Si₂CO₆ (space group No. 5), N_{C}, substituted fraction x = 1/4 by GGA-PBE (remark: doubtful: the pseudopotential, basis or grid may have caused an error) -> computed largest spacing between adjacent energy levels near the Fermi level 2.969 eV, computed energy of the lowest unoccupied state relative to the highest occupied state 1.144 eV
GeSb₂Se₂Te₂ (space group No. 160), Teᵢ×, calculated in a cell of 28 atoms by TASK -> computed largest spacing between adjacent energy levels near the Fermi level 0.316 eV, computed energy of the lowest unoccupied state relative to the highest occupied state 0.316 eV
Ba3BPO3 (space group P63/mmc), Si substituting for P, 1 in 6 by r²SCAN -> computed largest spacing between adjacent energy levels near the Fermi level 1.374 eV, computed energy of the lowest unoccupied state relative to the highest occupied state 0.000 eV
YSc2N3 (space group P2/m), neutral Y vacancy, 24-atom cell by GGA-PBEsol (remark: doubtful: the moment doesn't fit the electron count, so bands are partly filled on this k-mesh) -> computed largest spacing between adjacent energy levels near the Fermi level 0.443 eV, computed energy of the lowest unoccupied state relative to the highest occupied state 0.000 eV
zinc silicon nitride (ZnSiN₂) (space group No. 160), v_{N}× (next to 3 Si and 1 Zn), (0001) biaxial strain ε = -1.2% (indexed on the ordered crystal's axes), 28 atoms per cell by PBEsol0 (remark: doubtful) -> computed largest spacing between adjacent energy levels near the Fermi level 0.645 eV
TiSi₃C₄ (space group No. 25), v_{Si}× (site 2 of 2), calculated in a cell of 32 atoms by PBE0 -> computed largest spacing between adjacent energy levels near the Fermi level 1.883 eV, computed energy of the lowest unoccupied state relative to the highest occupied state 1.883 eV, M_tot per cell 2 μB, largest on-site spin moment 0.384 μB
WMo3SSe7 (space group P3m1), Ta substituting for Mo (site 1 of 3), 1 in 9 by GGA-PBEsol -> computed largest spacing between adjacent energy levels near the Fermi level 0.515 eV, computed energy of the lowest unoccupied state relative to the highest occupied state 0.000 eV
Pb₆Zn₂S₃Se₅ (space group No. 6), Se_{S}× (next to 3 Zn), calculated in a cell of 32 atoms by vdW-DF-cx -> computed largest spacing between adjacent energy levels near the Fermi level 0.878 eV, computed energy of the lowest unoccupied state relative to the highest occupied state 0.878 eV
mullite-type Bi₂Al₄O₉, N_{O} (site 4 of 4), substituted fraction x = 1/18 by PBEsol+D3(BJ) -> computed largest spacing between adjacent energy levels near the Fermi level 1.316 eV, computed energy of the lowest unoccupied state relative to the highest occupied state 0.306 eV
Sn₃GeSi₂N₈ (space group No. 6), Ge_{Si}× (site 2 of 2), calculated in a cell of 28 atoms by HSE06@PBE -> computed largest spacing between adjacent energy levels near the Fermi level 2.313 eV, computed energy of the lowest unoccupied state relative to the highest occupied state 2.313 eV
MgCdPI (space group No. 156), (0001) biaxial strain ε∥ = -1%, ordered-cell indexing by HSE06 -> computed largest spacing between adjacent energy levels near the Fermi level 1.126 eV, computed energy of the lowest unoccupied state relative to the highest occupied state 1.126 eV
scandium aluminate (ScAlO₃) (space group No. 155) by LDA -> computed largest spacing between adjacent energy levels near the Fermi level 4.306 eV, computed energy of the lowest unoccupied state relative to the highest occupied state 4.306 eV
cubic BaSnO3 (space group Pm-3m), Nb substituting for Sn, 1 in 8 by GGA-PBEsol -> computed largest spacing between adjacent energy levels near the Fermi level 1.200 eV, computed energy of the lowest unoccupied state relative to the highest occupied state 0.000 eV; vs experiment: undoped BaSnO3 (perovskite, Pm-3m): band gap = 3.1 eV
Ga3AlAs4 (space group P-4m2), Sn substituting for Ga (site 2 of 2), under +1% of biaxial strain in the (001) plane, 8.33% Sn by PBE+D3(BJ) -> computed largest spacing between adjacent energy levels near the Fermi level 0.585 eV, computed energy of the lowest unoccupied state relative to the highest occupied state 0.000 eV; vs experiment: Ga0.75Al0.25As (alloy, F-43m): band gap = 1.81 eV (film, 300 K, direct, reflectivity)
InGa₂Al₃P₆ (space group No. 157) by GGA-PBE -> computed largest spacing between adjacent energy levels near the Fermi level 1.574 eV, computed energy of the lowest unoccupied state relative to the highest occupied state 1.574 eV
ordered AlAs₀.₅Sb₀.₅ (space group No. 216), Si_{As}, Si doping level: 25% by GGA-PBEsol -> computed largest spacing between adjacent energy levels near the Fermi level 0.474 eV, computed energy of the lowest unoccupied state relative to the highest occupied state 0.000 eV